Crystal; Space group; System; Functional; Vacuum work function [eV]
CaMnIrGe2(100) surface; I-4m2; slab thickness = 4.0 Å; HISS; 3.59